Calculated properties

Q: What does r2SCAN+rVV10 give for KPdSb2 (R3m)?
A: The minimum Pd–Sb interatomic distance is 2.69 angstrom and the minimum K–Sb interatomic distance is 3.48 angstrom.